First-principles data

Q: What does PET-OMat-S (machine-learned potential) give for trigonal PtNiTe₂ [P3̄m1]?
A: The arithmetic mean of the Voigt and Reuss shear moduli is 25.66 GPa, the VRH Young's modulus is 71.09 GPa, the second-order elastic constant C11 is 142.2 GPa, the second-order elastic constant C12 is 89.11 GPa, the second-order elastic constant C13 is 74.90 GPa and the second-order elastic constant C33 is 165.0 GPa.

Task: estimate the DFT (PBE) result for orthorhombic Zr₃Fe₂Si₃ [Cmcm].
Answer: maximum site-projected spin moment 0.000 μB